Simulation summary

HfZrO<sub>4</sub> [Pc], point defect N<sub>i</sub>, net spin 0 μB at charge +3 and 1 μB at charge +2, in a metastable form at charge +3
functional: HSE06 + one-dimensional multiphonon theory
remark: the host also self-traps holes; such values missed their lab check badly, and real capture can be far faster
direct multiphonon capture cross-section at 300 K (hole capture at charge +2): 1.3e-18 cm²
direct multiphonon capture cross-section at 150 K (hole capture at charge +2): 1.3e-19 cm²
direct multiphonon capture cross-section at 450 K (hole capture at charge +2): 3.7e-18 cm²
direct multiphonon capture coefficient at 300 K (hole capture at charge +2): 9.8e-12 cm³/s
activation energy of the capture cross-section near 300 K (hole capture at charge +2): 0.07 eV

β-Ga2O3 [C2/m], Bi on Ga's site, on the Ga site with 6 O neighbours at a mean 2.00 Å, net spin 1 μB at charge +1 and 0 μB at charge 0
functional: HSE06 + one-dimensional multiphonon theory
remark: from an extrapolated curve; other routes probably dominate; such values missed their lab check badly, and real capture can be far faster
direct multiphonon capture cross-section at 300 K (electron capture at charge +1): 6.1e-16 cm²
direct multiphonon capture cross-section at 150 K (electron capture at charge +1): 3.9e-16 cm²
direct multiphonon capture cross-section at 450 K (electron capture at charge +1): 1.4e-15 cm²
direct multiphonon capture coefficient at 300 K (electron capture at charge +1): 1.4e-08 cm³/s
activation energy of the capture cross-section near 300 K (electron capture at charge +1): 0.04 eV

monoclinic HfO2 [P21/c], La on Hf's site next to interstitial Cu, net spin 0 μB at charge 0 and 1 μB at charge -1, in a metastable form at charge 0
functional: r2SCAN + one-dimensional multiphonon theory with HSE06 coupling
remark: one charge is never the lowest (negative U); from an extrapolated curve; such values missed their lab check badly, and real capture can be far faster
direct multiphonon capture cross-section at 300 K (electron capture at charge 0): 3.7e-16 cm²

InGaZnO<sub>4</sub> [P2/m], (Hf<sub>In</sub>–O<sub>i</sub>) defect complex, with its cations ordered, on the In site with 6 O neighbours at a mean 2.19 Å, net spin 1 μB at charge 0 and 0 μB at charge -1
functional: HSE06 + one-dimensional multiphonon theory
remark: one charge is never the lowest (negative U); from an extrapolated curve; other routes probably dominate; such values missed their lab check badly, and real capture can be far faster
direct multiphonon capture cross-section at 300 K (hole capture at charge -1): 2.2e-17 cm²
direct multiphonon capture cross-section at 150 K (hole capture at charge -1): 9.4e-18 cm²
direct multiphonon capture cross-section at 450 K (hole capture at charge -1): 5.7e-17 cm²
direct multiphonon capture coefficient at 300 K (hole capture at charge -1): 1.8e-10 cm³/s
activation energy of the capture cross-section near 300 K (hole capture at charge -1): 0.05 eV

hexagonal GaN, (Cd<sub>Ga</sub>–Vac<sub>Ga</sub>) defect complex, net spin 3 μB at charge -1 and 2 μB at charge -2
functional: r2SCAN + one-dimensional multiphonon theory with HSE06 coupling
remark: the spin is unsure; the pair isn't bound at some charges; the carrier moves to other atoms on the way, and a lower barrier may exist; such values missed their lab check badly, and real capture can be far faster
direct multiphonon capture cross-section at 300 K (electron capture at charge -1): 7.6e-24 cm²

zinc-blende SiGe, (B<sub>Si</sub>–Vac<sub>Si</sub>) defect complex, an ordered alloy, net spin 2 μB at charge -1 and 1 μB at charge -2
functional: HSE06 + one-dimensional multiphonon theory
remark: the spin is unsure; the pair isn't bound at some charges; such values missed their lab check badly, and real capture can be far faster
direct multiphonon capture cross-section at 300 K (electron capture at charge -1): 2.5e-19 cm²
direct multiphonon capture cross-section at 150 K (electron capture at charge -1): 3e-21 cm²
direct multiphonon capture cross-section at 450 K (electron capture at charge -1): 2.7e-18 cm²
direct multiphonon capture coefficient at 300 K (electron capture at charge -1): 5.1e-12 cm³/s
activation energy of the capture cross-section near 300 K (electron capture at charge -1): 0.16 eV

3C-SiC [F-43m], Mg on Si's site, net spin 1 μB at charge -1 and 0 μB at charge -2
functional: HISS + one-dimensional multiphonon theory with HSE06 coupling
remark: such values missed their lab check badly, and real capture can be far faster
direct multiphonon capture cross-section at 300 K (electron capture at charge -1): 2.8e-20 cm²

wurtzite AlN, point defect W<sub>Al</sub>, net spin 4 μB at charge -1 and 5 μB at charge -2
functional: r2SCAN + one-dimensional multiphonon theory with HSE06 coupling
remark: the carrier changes its orbital on the way; such values missed their lab check badly, and real capture can be far faster
direct multiphonon capture cross-section at 300 K (electron capture at charge -1): 2.6e-19 cm²

monoclinic ZrO2 [P21/c], N on O's site, on the O site with 3 Zr neighbours at a mean 2.09 Å, net spin 1 μB at charge +2 and 0 μB at charge +1, in a metastable form at charge +2
functional: HSE06 + one-dimensional multiphonon theory
remark: one charge is never the lowest (negative U); the host also self-traps holes; such values missed their lab check badly, and real capture can be far faster
direct multiphonon capture cross-section at 300 K (hole capture at charge +1): 9.6e-18 cm²
direct multiphonon capture cross-section at 150 K (hole capture at charge +1): 1.5e-18 cm²
direct multiphonon capture cross-section at 450 K (hole capture at charge +1): 2.3e-17 cm²
direct multiphonon capture coefficient at 300 K (hole capture at charge +1): 6.1e-11 cm³/s
activation energy of the capture cross-section near 300 K (hole capture at charge +1): 0.06 eV

α-quartz GeO<sub>2</sub> [P3<sub>1</sub>21], point defect Y<sub>Ge</sub>, net spin 2 μB at charge +1 and 1 μB at charge 0
functional: DD-r2SCAN + one-dimensional multiphonon theory with HSE06 coupling
remark: it has rearranged away from the named sites; the same atoms are lower as another defect; the spin is unsure; a real capture probably passes through an excited state; one vibration describes it poorly; from an extrapolated curve; such values missed their lab check badly, and real capture can be far faster
direct multiphonon capture cross-section at 300 K (hole capture at charge 0): 1e-17 cm²

diamond cubic Si [Fd-3m], Sn on Si's site next to Te on Si's site, net spin 1 μB at charge +1 and 0 μB at charge 0
functional: r2SCAN + one-dimensional multiphonon theory with HSE06 coupling
remark: depends on the cell's size; other routes probably dominate; such values missed their lab check badly, and real capture can be far faster
direct multiphonon capture cross-section at 300 K (electron capture at charge +1): 8.4e-15 cm²

corundum (Al<sub>2</sub>O<sub>3</sub>), point defect Ni<sub>Al</sub>, net spin 1 μB at charge 0 and 2 μB at charge -1
functional: HSE06 + one-dimensional multiphonon theory
remark: the carrier changes its orbital on the way; from an extrapolated curve; other routes probably dominate; such values missed their lab check badly, and real capture can be far faster
direct multiphonon capture cross-section at 300 K (hole capture at charge -1): 1.4e-18 cm²
direct multiphonon capture cross-section at 150 K (hole capture at charge -1): 2.2e-18 cm²
direct multiphonon capture cross-section at 450 K (hole capture at charge -1): 1.4e-18 cm²
direct multiphonon capture coefficient at 300 K (hole capture at charge -1): 1.1e-11 cm³/s
activation energy of the capture cross-section near 300 K (hole capture at charge -1): -0.01 eV

zinc-blende CdTe [F-43m], Nb on Cd's site, net spin 1 μB at charge +2 and 2 μB at charge +1
functional: r2SCAN + one-dimensional multiphonon theory with HSE06 coupling
remark: one charge would lose its carrier to a band; other routes probably dominate; depends on where the coupling is taken; such values missed their lab check badly, and real capture can be far faster
direct multiphonon capture cross-section at 300 K (hole capture at charge +1): 2.2e-23 cm²

wurtzite ZnO [P6<sub>3</sub>mc], point defect As<sub>O</sub>, net spin 1 μB at charge +2 and 2 μB at charge +1, in a metastable form at charge +2
functional: HSE06 + one-dimensional multiphonon theory
remark: one charge is never the lowest (negative U); a lower electronic state was found; such values missed their lab check badly, and real capture can be far faster
direct multiphonon capture cross-section at 300 K (hole capture at charge +1): 2.1e-18 cm²
direct multiphonon capture cross-section at 150 K (hole capture at charge +1): 2.8e-19 cm²
direct multiphonon capture cross-section at 450 K (hole capture at charge +1): 5.2e-18 cm²
direct multiphonon capture coefficient at 300 K (hole capture at charge +1): 1.9e-11 cm³/s
activation energy of the capture cross-section near 300 K (hole capture at charge +1): 0.06 eV

β-Si<sub>3</sub>N<sub>4</sub>, (C<sub>Si</sub>–Ti<sub>Si</sub>) defect complex, net spin 0 μB at charge -2 and 1 μB at charge -3, in a metastable form at charge -2
functional: HISS + one-dimensional multiphonon theory with HSE06 coupling
remark: it has rearranged away from the named sites; the repulsion is overstated; such values missed their lab check badly, and real capture can be far faster
direct multiphonon capture cross-section at 300 K (electron capture at charge -2): 2e-24 cm²

A-type La<sub>2</sub>O<sub>3</sub>, point defect Ti<sub>La</sub>, net spin 0 μB at charge +1 and 1 μB at charge 0
functional: HSE06 + one-dimensional multiphonon theory
remark: from an extrapolated curve; such values missed their lab check badly, and real capture can be far faster
direct multiphonon capture cross-section at 300 K (electron capture at charge +1): 1.1e-14 cm²
direct multiphonon capture cross-section at 150 K (electron capture at charge +1): 2.3e-14 cm²
direct multiphonon capture cross-section at 450 K (electron capture at charge +1): 7.2e-15 cm²
direct multiphonon capture coefficient at 300 K (electron capture at charge +1): 1.3e-07 cm³/s
activation energy of the capture cross-section near 300 K (electron capture at charge +1): -0.03 eV